First-principles data

## 4H-SiC, Nb on the C site, 4H polytype, quasi-cubic (k) C site, charge +2, 1 unpaired electron, Nb relaxed off the site, no free-carrier scattering, 1e20 defects/cm³
r²SCAN + T-matrix and Boltzmann transport results
remark: this method missed its lab check on dopants that give free carriers; the defect's scattering is probably a little low; leaves out scattering by the defect's spin or reorientation
mean phonon-defect scattering rate from the force-constant change alone (2 THz): 0.30 ns⁻¹
mean phonon-defect scattering rate from the force-constant change alone (3 THz): 1.6 ns⁻¹
mean phonon-defect scattering rate from the force-constant change alone (4 THz): 5.5 ns⁻¹
mean phonon-defect scattering rate from the force-constant change alone (6 THz): 62 ns⁻¹
mean phonon-defect scattering rate from the force-constant change alone (8 THz): 210 ns⁻¹
mean phonon-defect scattering rate from the force-constant change alone (12 THz): 210 ns⁻¹